Calculated properties

Crystal  Space group  Case  Theory  Remark  Electron effective mass m* [mₑ]
Na₃BrI₂  Cm  atomic ordering with P1 symmetry  PBEsol  -  0.37
Al₈PAs₄Sb₃  R3m  -  PBEsol  doubtful  0.35
HfZr₂S₃Se₃  Cm  -0.8% biaxial strain parallel to (001)  r2SCAN+rVV10  doubtful  0.57
HfSeS₄  P2/m  -  r2SCAN+D3(BJ)  -  0.23
chalcopyrite-type CuPN₂  -  +1.6% biaxial strain parallel to (100)  PBEsol  -  0.41
C₁₂H₁₂As₂S₂  P1̄  external pressure of 3 GPa  rVV10  -  0.99
Cs₂FeSe₂  Ibam  -  r2SCAN+rVV10  -  1.27
MgHgPb₂P₄  I4̄  -  HSE06  -  0.03